First-principles data

According to optB88-vdW, a neutral Ca antisite on the Al site (next to 2 Al and 4 Ir) in monoclinic Ca2Ir2Al3 (space group C2/m, no. 12) (28-atom cell, chemical potentials of the pure elements) (remark: doubtful: it includes the strain energy of another functional's geometry) has a ΔEf of 2.13 eV.

According to WC, a (0 0 1)-oriented surface of monoclinic LaBrI2 (space group P21/m, no. 11) (d_slab = 22.5 Å) has a valence band maximum below the vacuum level of 6.54 eV.

At the r2SCAN+D3(BJ) level, I replacing Se (6-fold site) in rhombohedral Bi3Se4 (space group R-3m, no. 166) (substituted fraction x = 1/16) shows a substitution energy of 0.95 eV.

According to hybrid DFT (HSE06), a neutral Pt-on-As antisite in YPt5As (space group P4/mmm) (28-atom cell) has a N(E) within ~0.4 eV of EF of 0.296 states/eV per atom.